Calculated properties

With GFN1-xTB (tight binding), we obtain for Al4 As1 P3 (space group R3m, rhombohedral) a lowest zone-centre optic mode frequency (negative when imaginary) of 55.47 cm-1. With MACE-MPA-0 (machine-learned potential), we obtain for trirutile ZnTa$_2$O$_6$ a lowest zone-centre optic mode frequency (negative when imaginary) of 41.17 cm-1. With GGA-PBEsol, we obtain for Ag5 Ni4 (space group I4/mmm, tetragonal) a lowest zone-centre optic mode frequency (negative when imaginary) of 68.35 cm-1. With MACE-MPA-0+D3(BJ) (machine-learned potential), we obtain for Ba2BiTaO6 (space group Amm2) a lowest zone-centre optic mode frequency (negative when imaginary) of 26.62 cm-1. Calculations on V5 Zr1 (space group Cmmm, orthorhombic) with GGA-PBEsol yield a lowest zone-centre optic mode frequency (negative when imaginary) of 58.90 cm-1. Calculations on V7Ir (space group I4/mmm) with GGA-PBEsol yield a lowest zone-centre optic mode frequency (negative when imaginary) of 150.9 cm-1. With SevenNet-0 (machine-learned potential), we obtain for CeIrGa3 (space group I4mm) (remark: doubtful: it relaxed to a cell whose proportions differ from the given one's by over 8%) a lowest zone-centre optic mode frequency (negative when imaginary) of 61.27 cm-1. With MACE-MPA-0 (machine-learned potential), we obtain for Co1 Cu1 Ir1 Ti1 (space group F-43m, cubic) a lowest zone-centre optic mode frequency (negative when imaginary) of 159.4 cm-1. With GGA-PBEsol, we obtain for Co2Rh3Al3 (space group P4/mmm) a lowest zone-centre optic mode frequency (negative when imaginary) of 101.3 cm-1. Calculations on Al6 Co1 (space group R-3m, rhombohedral) with PET-OMat-S (machine-learned potential) yield a lowest zone-centre optic mode frequency (negative when imaginary) of 56.00 cm-1. Calculations on C$_{20}$H$_{14}$F$_4$O$_4$ (space group P-1, triclinic) (at 1 GPa) with rVV10 yield a lowest zone-centre optic mode frequency (negative when imaginary) of 40.11 cm-1. With PET-OMAD-S (machine-learned potential), we obtain for Pb2 Pt5 Sc1 (space group I4/mmm, tetragonal) a lowest zone-centre optic mode frequency (negative when imaginary) of 48.05 cm-1. Calculations on Mo2 Nb1 S8 V1 (space group P2/m, monoclinic) with PET-OMAD-S (machine-learned potential) yield a lowest zone-centre optic mode frequency (negative when imaginary) of 115.1 cm-1. Calculations on CdI2-type MgI$_2$ with rev-vdW-DF2 yield a lowest zone-centre optic mode frequency (negative when imaginary) of 65.36 cm-1. Calculations on Ti2 W1 Zr1 (space group P4/mmm, tetragonal) with PET-MAD-S 1.6 (machine-learned potential) yield a lowest zone-centre optic mode frequency (negative when imaginary) of 100.7 cm-1. Calculations on Sr2NbO4 (space group I4/mmm) with HSE yield a lowest zone-centre optic mode frequency (negative when imaginary) of 92.92 cm-1. With r2SCAN+D3(BJ), we obtain for Sn2N2BrI (space group Pmm2) a lowest zone-centre optic mode frequency (negative when imaginary) of 47.43 cm-1. Calculations on Bi1 Na1 O6 Sn2 (space group P4/mmm, tetragonal) with SevenNet-l3i5+D3(BJ) (machine-learned potential) yield a lowest zone-centre optic mode frequency (negative when imaginary) of -132.1 cm-1. Calculations on Co2 Si3 W1 (space group P-4m2, tetragonal) with SOGGA yield a lowest zone-centre optic mode frequency (negative when imaginary) of 196.1 cm-1. With PET-MAD-S 1.6 (machine-learned potential), we obtain for LaCuSe (space group P4/nmm) a lowest zone-centre optic mode frequency (negative when imaginary) of -30.40 cm-1. With GGA-PBEsol, we obtain for Al3 As2 B3 Sb4 (space group P3m1, trigonal) a lowest zone-centre optic mode frequency (negative when imaginary) of 31.65 cm-1. With AM05, we obtain for Al2 Ni1 Rh1 (space group Fm-3m, cubic) a lowest zone-centre optic mode frequency (negative when imaginary) of 177.9 cm-1. Calculations on Au1 Ru1 Y1 (space group Imma, orthorhombic) with PET-OMat-S (machine-learned potential) yield a lowest zone-centre optic mode frequency (negative when imaginary) of 34.58 cm-1. Calculations on Ag1 As6 Cu1 Si4 (space group Cm, monoclinic) with SevenNet-0 (machine-learned potential) yield a lowest zone-centre optic mode frequency (negative when imaginary) of 47.09 cm-1. With MACE-MPA-0 (machine-learned potential), we obtain for Ag2 Mn1 Rh5 (space group I4/mmm, tetragonal) (remark: not the ground state) a lowest zone-centre optic mode frequency (negative when imaginary) of 86.58 cm-1. With SevenNet-l3i5 (machine-learned potential), we obtain for Pb5 S5 Se2 Zn2 (space group Cm, monoclinic) a lowest zone-centre optic mode frequency (negative when imaginary) of 26.75 cm-1. Calculations on C3 Ge2 In1 N1 Si1 (space group Pm, monoclinic) with GGA-PBEsol yield a lowest zone-centre optic mode frequency (negative when imaginary) of 120.4 cm-1, a ⟨ε$_∞$⟩ of 7.745 and a long-wavelength index of refraction (isotropic average) of 2.783. With GGA-PBEsol, we obtain for orthorhombic BeSiN2 (space group Pna21) a lowest zone-centre optic mode frequency (negative when imaginary) of 287.4 cm-1, a ⟨ε$_∞$⟩ of 4.599 and a long-wavelength index of refraction (isotropic average) of 2.144. Calculations on Ir7 Sn1 (space group Fm-3m, cubic) with GFN1-xTB (tight binding) yield a lowest zone-centre optic mode frequency (negative when imaginary) of 83.79 cm-1. Calculations on Cl5 H1 Si2 (space group P2$_1$/c, monoclinic) (at 1.5 GPa) with r2SCAN+D3(BJ) yield a lowest zone-centre optic mode frequency (negative when imaginary) of 18.40 cm-1. With r²SCAN, we obtain for LiTaF6 (space group P42/mcm) a lowest zone-centre optic mode frequency (negative when imaginary) of -134.6 cm-1, a ⟨ε$_∞$⟩ of 2.270, a long-wavelength index of refraction (isotropic average) of 1.507 and a linear birefringence (e-ray index minus o-ray index) of 0.000. With MACE-MPA-0+D3(BJ) (machine-learned potential), we obtain for Ge2HfSiO8 (space group Pmmm) a lowest zone-centre optic mode frequency (negative when imaginary) of 91.31 cm-1.